DFT results

Q: What does r2SCAN give for neutral Pt on the Se site in PtSe6Ti3 in R-3 (30-atom cell) (remark: doubtful: the average over energy may be far from the value at the Fermi level itself, and can even change the other way)?
A: The density of states within about 0.4 eV of the Fermi energy is 0.497 states/eV per atom.

Task: estimate the r2SCAN result for Cd substituting for Sr in Sr2CuO3 in Immm (1 in 10).
Answer: density of states within about 0.4 eV of the Fermi energy 0.127 states/eV per atom

Task: estimate the PBEsol result for Fe7Ir in I4/mmm.
Answer: density of states within about 0.4 eV of the Fermi energy 0.908 states/eV per atom, spin polarization near the Fermi level 17.95 % and highest spin moment of any atom 2.456 μB

Q: What does vdW-DF-cx give for a neutral H interstitial in CrCo2Zn2 in I4/mmm (25-atom cell)?
A: The density of states within about 0.4 eV of the Fermi energy is 0.723 states/eV per atom.

Q: What does r2SCAN give for Pt substituting for Al (site 2 of 3) in MnAl6 in Cmcm (1 in 24)?
A: The density of states within about 0.4 eV of the Fermi energy is 0.362 states/eV per atom.

Task: estimate the HSE12s result for N incorporated on the Se sublattice (next to 1 Ga and 3 Ni) in GaNi5Se8 in I-4m2 (1 in 16).
Answer: density of states within about 0.4 eV of the Fermi energy 0.323 states/eV per atom

Q: What does r2SCAN+rVV10 give for Bi incorporated on the Te sublattice (next to 3 Mn and 1 Pd) in MnPdTe2 in R3m (1 in 14)?
A: The density of states within about 0.4 eV of the Fermi energy is 0.482 states/eV per atom, the spin polarization near the Fermi level is 19.44 %, the net spin magnetic moment per cell is 25.71 μB and the highest spin moment of any atom is 4.132 μB.

Task: estimate the mBEEF result for S substituting for P (site 1 of 3) in In8P3Sb5 in P4mm (1 in 6).
Answer: density of states within about 0.4 eV of the Fermi energy 0.373 states/eV per atom

Q: What does BEEF-vdW give for a neutral missing In atom in Cu9In2Zr in R-3m (36-atom cell)?
A: The density of states within about 0.4 eV of the Fermi energy is 0.457 states/eV per atom.

Q: What does PBEsol give for P substituting for C in HfZr2CN2 in I4/mmm (1 in 5)?
A: The density of states within about 0.4 eV of the Fermi energy is 0.287 states/eV per atom.

Q: What does HSE06 give for TaS2 in R-3m?
A: The density of states within about 0.4 eV of the Fermi energy is 0.363 states/eV per atom.

Q: What does PBEsol give for Li incorporated on the Au sublattice (5-fold site) in As4Au3Ba2Cu in C222 (1 in 9)?
A: The density of states within about 0.4 eV of the Fermi energy is 0.356 states/eV per atom.